Within r2SCAN+U, AlFeAc$_2$O$_6$ (No. 155) is found to have an E$_{form}$ of -3.3 eV/atom.

Within r2SCAN+rVV10, TiGa$_2$S$_5$ (No. 14) is found to have an E$_{form}$ of -1.0 eV/atom.

IrMgBa$_4$Li$_2$O$_6$F$_6$ (No. 139) was studied in r2SCAN+rVV10, where its E$_{form}$ equals -3.1 eV/atom.

Within DFT (r2SCAN), ZrScSrN$_3$ (No. 59) is found to have an E$_{form}$ of -1.6 eV/atom.

Within r2SCAN+rVV10, Zn$_2$HgO$_3$ (No. 4) is found to have an E$_{form}$ of -1.2 eV/atom.

Y$_5$B$_2$ (No. 164) was studied in DFT (r2SCAN), where its E$_{form}$ equals 0.0 eV/atom.

SnCuP (No. 156) was studied in r2SCAN+rVV10, where its E$_{form}$ equals 0.1 eV/atom.

W2RhZn (Cmme) was studied in DFT (r2SCAN), where its E$_{form}$ equals -0.2 eV/atom.

Within r2SCAN+rVV10, Pr2Cd3Sb4 (C2/c) is found to have an E$_{form}$ of -0.7 eV/atom.

Nb$_4$Si (No. 148) was studied in DFT (r2SCAN), where its E$_{form}$ equals -0.4 eV/atom.

Sn$_3$TiSb$_5$ (No. 189) was studied in r2SCAN+rVV10, where its E$_{form}$ equals 0.0 eV/atom.

DyK$_3$F$_6$ (No. 156) was studied in DFT (r2SCAN), where its E$_{form}$ equals -3.5 eV/atom.